inverse spinel dimagnesium titanate [No. 74] by HSE06 (on a learned potential's structures, which DFT didn't relax again where its forces were small, with any size correction from that potential's own relaxations, and in HSE06's lattice) -> hydrogen interstitial migration energy along the most favorable pathway (HSE06) 0.26 eV
cubic barium zirconium oxide [No. 221], ion: H, by: interstitial, directions: 1 by HSE06 (on a learned potential's structures, which DFT didn't relax again where its forces were small, with any size correction from that potential's own relaxations, and in HSE06's lattice) -> hydrogen interstitial migration energy along the most favorable pathway (HSE06) 0.39 eV
beta-distrontium silicate [No. 14] by a search for hops corrected in HSE06 (with a learned potential, which alone relaxed some or all structures) -> hydrogen interstitial migration energy along the most favorable pathway (HSE06) 0.61 eV
hexagonal Ba$_5$MgSc$_2$Mo$_2$O$_{15}$ [No. 194] by HSE06 (on a learned potential's structures, which DFT didn't relax again where its forces were small, with any size correction from that potential's own relaxations, and in HSE06's lattice) -> hydrogen interstitial migration energy along the most favorable pathway (HSE06) 1.12 eV
corundum-type V2O3 [R-3c] by HSE06 (on a learned potential's structures, which DFT didn't relax again where its forces were small, with any size correction from that potential's own relaxations, and in HSE06's lattice) -> hydrogen interstitial migration energy along the most favorable pathway (HSE06) 0.64 eV
rhombohedral Ba$_4$Sc$_2$Si$_2$O$_{11}$ [No. 166], ion: H, by: interstitial, directions: 1 by HSE06 (on a learned potential's structures, which DFT didn't relax again where its forces were small, with any size correction from that potential's own relaxations, and in HSE06's lattice) -> hydrogen interstitial migration energy along the most favorable pathway (HSE06) 0.65 eV
scheelite-type scandium orthovanadate, ion: H, by: interstitial, directions: 1 by HSE06 (on a learned potential's structures, which DFT didn't relax again where its forces were small, with any size correction from that potential's own relaxations, and in HSE06's lattice) -> hydrogen interstitial migration energy along the most favorable pathway (HSE06) 0.49 eV